Q: What does rev-vdW-DF2 give for CH₃CH₂I(ads) → CH₂CH₂I(ads) + H(ads) on Ru(0001) at a CO precoverage of 9.8 nm⁻² (cell cross-section 1.02 nm^2) (remark: this method missed its lab check on clean surfaces' barriers; an adsorbed state may be short-lived; only an estimate, as no saddle converged; further bonds break past the saddle)?
A: The reverse reaction barrier with respect to separately adsorbed products is 0.40 eV.

Q: What does r²SCAN+rVV10//rev-vdW-DF2 give for SiH₂I₂* → SiHI₂* + H* on Cl-precovered, Si-terminated Mo₃Si(110) (8.9 Cl/nm²) (cell cross-section 1.35 nm^2) (remark: the same calculation in rev-vdW-DF2 missed its lab check on clean surfaces' barriers; the surface itself rearranges; the barrier may be too high, as the path starts above the reactants' lowest state; the layer rearranges into a higher form than its reference, and a lower one may exist)?
A: The reverse reaction barrier with respect to separately adsorbed products is 1.93 eV.